Computed values

DFT (PBE) predicts that TaNbSe5 in #6 has a mean first-shell distance at the Se site of 2.545 angstrom. DFT (PBEsol) predicts that LiAgP2Se6 in #5 has a mean first-shell distance at the Se site of 2.260 angstrom. DFT (PBEsol) predicts that NbVWSe8 in #8 has a mean first-shell distance at the Se site of 2.506 angstrom. DFT (PBEsol) gives Cd2HgZnSe4 in #8 a mean first-shell distance at the Se site of 2.658 angstrom. PBE+D3(BJ) gives ZnNSe3 in #12 a mean first-shell distance at the Se site of 1.876 angstrom. DFT (PBE) predicts that CdHgSe2 in #5 has a mean first-shell distance at the Se site of 2.757 angstrom. DFT (PBEsol) predicts that InLiSe in C2/m has a mean first-shell distance at the Se site of 2.495 angstrom. DFT (PBE) gives Y4Bi2NbSbSe14 in #12 a mean first-shell distance at the Se site of 2.814 angstrom. DFT-LDA predicts that TaVSe5 in #6 has a mean first-shell distance at the Se site of 2.548 angstrom. DFT (PBE) predicts that Sr4ScNbSe8 in #12 has a mean first-shell distance at the Se site of 2.668 angstrom. r2SCAN+D3(BJ) gives VSe4 in #15 a mean first-shell distance at the Se site of 2.310 angstrom. DFT (PBE) gives GeCSe4 in #5 a mean first-shell distance at the Se site of 2.152 angstrom. rev-vdW-DF2 predicts that Sn3CdSe4 in #12 has a mean first-shell distance at the Se site of 2.907 angstrom. DFT (PBE) predicts that LaScTa2Se8 in #8 has a mean first-shell distance at the Se site of 2.645 angstrom. DFT (PBE) predicts that Ba4Cu2O3Se3 in #8 has a mean first-shell distance at the Se site of 2.463 angstrom. DFT (PBEsol) gives HfVSe4 in #7 a mean first-shell distance at the Se site of 2.588 angstrom. DFT (PBEsol) predicts that La4O3Se3 in #10 has a mean first-shell distance at the Se site of 2.964 angstrom. DFT (PBE) predicts that Li2CSe3 in C2/m has a mean first-shell distance at the Se site of 1.869 angstrom. DFT (PBEsol) predicts that HfZrSe4 in #11 has a mean first-shell distance at the Se site of 3.025 angstrom. DFT (PBEsol) gives BiSbSe3 in Cc a mean first-shell distance at the Se site of 2.823 angstrom. r2SCAN meta-GGA gives Ge2Bi2Se5 in #8 a mean first-shell distance at the Se site of 2.936 angstrom. DFT (PBE) predicts that Ga2AlInSe6 in #8 has a mean first-shell distance at the Se site of 2.559 angstrom. DFT (PBEsol) gives In2GaAlSe6 in #8 (remark: doubtful: the result may have an error that comes from the set-up or the analysis) a mean first-shell distance at the Se site of 2.643 angstrom. rev-vdW-DF2 gives Ge2BiSb3Se8 in #8 a mean first-shell distance at the Se site of 2.922 angstrom.